Calculated properties

According to DFT-PBEsol, N3NbTa2 (No. 174) has an a of 5.189 Å and a length of lattice vector c of 2.895 Å.
Measurements on O2Ti (P42/mnm) find a band gap of 3.03 eV (rutile, bulk). At the DFT-HSE06 level, rutile O2Ti (No. 136) shows a computed band gap of 3.38 eV.
At the DFT-PBE level, GaAl3B2As4P2 (Cm) shows an average nearest-neighbor distance for phosphorus atoms of 2.027 Å and an average nearest-neighbor distance for arsenic atoms of 2.220 Å.
According to DFT-PBEsol, the (100) facet of FNSrZn (No. 129) (3.7 Å thin film) has an IP of 3.10 eV.
At the DFT-PBEsol level, a thin film exposing the (11-20) face of Br2CsK (roughly 7 angstroms thick) shows a computed band gap of 3.87 eV.
According to PBE+D3(BJ), a neutral S vacancy (site 2 of 5) in W2MoS5Te (Cm) (27-atom cell) has a computed largest gap near EF of 0.431 eV and a computed energy gap between occupied and unoccupied states of 0.431 eV.
According to LAK, Ba substituting for K in trigonal kalsilite (AlKO4Si) (with 25% barium) has a total spin moment ms of the cell of 0.920 μB and a maximum local spin moment of 0.081 μB.
At the DFT-PBEsol level, the neutral Si self-interstitial in Ge3N8Si3 (No. 146) (supercell size: 28 atoms) shows a computed largest gap near EF of 1.287 eV and a computed energy gap between occupied and unoccupied states of 1.287 eV.
According to DFT-PBE, the (11-20) surface of InAlP2 (R3m) (4.0 Å film) (remark: doubtful: it includes the strain energy of another functional's geometry) has a surface formation energy of 0.58 J/m².
At the DFT-PBE level, the (11-20) facet of CdMg2S5Zn2 (No. 160) (7.9 Å thin film) (remark: doubtful: it includes the strain energy of another functional's geometry) shows a surface formation energy of 0.41 J/m².
At the PBE+D3 level, a neutral In-on-As antisite (next to 3 Ga and 1 In) in InGaAs2 (P3m1) (36-atom cell) (remark: doubtful) shows a total spin moment ms of the cell of 0.004 μB.
According to DFT-r2SCAN, the (010) facet of Al4AsP3 (No. 8) (5.9 Å thin film) has a surface formation energy of 1.05 J/m².